Calculated properties

Crystal & Case & Functional & Ti 4s share of the extra electron's orbital in the relaxed anion [%] & Ti 3d share of the extra electron's orbital in the relaxed anion [%] & Share of the extra electron's orbital in the relaxed anion that lies outside the free atoms' occupied shells [%] & Root-mean-square radius of the extra electron's orbital in the relaxed anion [Å] \\
\hline
gaseous TiOBr & name: bromooxotitanium & ωB97M-V//ωB97X-D3(BJ) & 59 & 18 & 17 & 2.1 \\